formula  space group  theory  formation enthalpy [eV/atom]
Co5 In1 Y5  Cmcm  r2SCAN meta-GGA  -0.16